Calculated properties

AgGaCl4 (silver tetrachlorogallate) [P-1] by HSE06+D3(BJ) => theoretical band gap E_g 4.64 eV
AlO6PSc2 [R3] by SevenNet-l3i5 (machine-learned potential) => shear modulus (VRH average) 31.89 GPa, VRH-averaged elastic modulus E 87.44 GPa, C11 216.2 GPa, C12 128.8 GPa, C13 74.71 GPa, C33 115.0 GPa
C10H12P2O4 [P-1] by TASK => theoretical band gap E_g 4.59 eV
MgCdSe2 [P4/mmm] by MACE-MPA-0 (machine-learned potential) => atomic volume 22.5 Å^3/atom
NaMnO2 (sodium manganese dioxide) [P-1] by PET-OMat-S (machine-learned potential) => bulk modulus 89 GPa
C12H28NiP2Se4 [P2_1/c], P = 6 GPa by HSE06 => theoretical smallest valence-to-conduction band gap at the same k-point 3.004 eV
Hf2S5SeV [Cm], P = 2 GPa by LDA => total magnetic moment per atom 0.11 μB/atom
C4CoLiO4 [P-43m], P = 8 GPa by r2SCAN => atomic volume 14.8 Å^3/atom
Ga3InNPSb2 [Pmm2], at the lattice parameters of InGa3PNAs2 by r2SCAN => average distance from each atom to its closest neighbor 2.301 Å, ⟨d_NN⟩ (Sb site, 4-fold coordination) 2.570 Å
Sc2SeTe2 [R3m] by r2SCAN+rVV10 => ρ 5.038 g/cc, average distance from each atom to its closest neighbor 2.810 Å, unit cell dimension a 4.029 Å, unit-cell edge length c 59.65 Å, ⟨d_NN⟩ (Sc site, 6-fold coordination) 2.866 Å
CuAlTe2 [I-42d], -2.25% uniaxial strain along [001] by PBEsol+D3 => effective mass of electrons 0.10 m_0
HP1-silicon disulfide by r2SCAN+D3(BJ) => harmonic average of the effective mass of holes over crystal directions 1.500 m_0
ordered Ti3In0.5Ga0.5N [P4/mmm] by PET-OMAD-S (machine-learned potential) (remark: without LO-TO splitting) => maximum zone-center phonon frequency (no LO-TO splitting) 647 cm⁻¹
O6RuSrTe [P-31c] by PBEsol => enthalpy of formation -1.64 eV atom⁻¹
N2NbTi [P4/mmm], -1.6% (001) biaxial strain by mBEEF (remark: doubtful) => E(ε) − E(0) 11.73 meV/atom
BaTa2O6 [C2/m] by HSE06 => theoretical band gap E_g 5.55 eV; vs expt.: BaTa2O6 (orthorhombic): band gap = 4.1 eV
Hf4TaTi [Amm2] by r2SCAN => atomic volume 20.8 Å^3/atom
α-SrSiO3 [C2/c], -1.5% biaxial strain in the (010) plane by rigid-ion Morse (force field) => E(ε) − E(0) 2.029 meV/atom, average in-plane stress (σ_xx + σ_yy)/2 (tensile > 0) -1.422 GPa
ordered Sn0.125Ge0.8125Si0.0625 [P3m1] by PET-OMat-S (machine-learned potential) => enthalpy of formation 0.04 eV atom⁻¹
MoCu3 [Pm-3n] by PBEsol => total magnetic moment per atom 0.67 μB/atom
C4MgN8Sn3 [R-3m], at the lattice parameters of MgZn3C4N8 by PET-MAD-S 1.6 (machine-learned potential) => C11 33.12 GPa, C12 176.6 GPa, C13 189.8 GPa, C33 455.4 GPa, C44 -3.33 GPa
ordered AuCd0.5Zn0.5 [P4/mmm], relaxed from P4/mmm by MS1 => atomic volume 16.9 Å^3/atom
C10H10O4S2 [P-1], P = 6 GPa by HSE06+D3 => theoretical band gap E_g 3.55 eV
Co2RuV [P4/mmm] by r2SCAN+SOC => average DOS within approximately ±0.2 eV of the Fermi level 0.884 states/eV per atom